compound & space group & case & method & remark & result \\
\hline
tetragonal indium gallium nitride InGa₂N₃ & I4̄m2 & ε_[001] = -2%, uniaxial & PET-OMat-S (machine-learned potential) & without LO-TO splitting & highest zone-center phonon frequency 616 cm-1 \\
hexagonal erbium dysprosium cobalt boride ErDy₂Co₁₃B₂ & P6/mmm & - & PBE & - & formation energy -0.25 eV/atom \\